First-principles data

r²SCAN+rVV10 gives tris(cyclopentadienyl)lanthanum adsorbed on amorphous SiO2 with 4.1 OH per nm² (1.45 nm² cell) (remark: one patch of a glass that a learned potential made; the slab has a lower form) a shortest lanthanum–oxygen distance, from the molecule to the surface of 2.76 angstrom, a Δd_max(La–C)/d0 upon adsorption of 4 % and a Q_Bader(adsorbate) of 0.05 e.